Computed values

Compound  System  Theory  Remark  Strain energy relative to the unstrained cell [meV per formula unit]  Mean biaxial stress (negative if compressive) [GPa]
rutile TiO2  (001) film at -1% biaxial strain, space group P42/mnm  GGA-PBEsol  not checked against measurements  6.9  -3.7